crystal  space group  case  theory  remark  result
TiIrZn2  P21/m  (100) surface, 9.9 Å film  LDA  -  work function 4.82 eV
Lu2TaNbO8  P2  -  r²SCAN  -  volume per atom 11.9 A^3/atom
LaCaBa  No. 129  -  r²SCAN  -  unit cell dimension a 4.028 Å; c-axis length 17.71 Å; mass per unit volume 3.655 g cm⁻³; mean distance to the closest neighbouring atom 3.856 Å; smallest interatomic separation 3.628 Å
NbZrN<sub>2</sub>  No. 186  neutral interstitial H atom, 32-site supercell  r²SCAN  -  electronic density of states near the Fermi level (within about 0.4 eV) 0.335 states/eV per atom
MgZnV2O6  Amm2  -  GGA-PBEsol  -  bulk modulus 124 GPa
Nb3VTe8  R-3m  -  r²SCAN+D3(BJ)  not the ground state  enthalpy of formation -0.49 eV/atom
Al<sub>5</sub>CoTaTi<sub>3</sub>(110)  No. 99  4.0 Å thick layer  HSE  -  electronic density of states near the Fermi level (within about 0.2 eV) 0.290 states/eV per atom; spin polarization P close to the Fermi level -18.51 %; largest on-site spin moment 1.690 μB
ZrYGe  -  film, in (100) orientation,, thickness t ≈ 8 Å (ordered-cell indices), Dy substitution at the outermost Y sites  GGA-PBEsol  -  total magnetic moment per atom 0.84 μ_B/atom